Simulation summary

Within r²SCAN, AgPd2(PO4)2 (space group Fddd) (at 600 K) is found to have a median mean free path of heat-carrying phonons of 23 nm, a median speed of heat-carrying phonons of 2.7 km/s and a median phonon lifetime (heat-carrying modes) of 8.0 ps.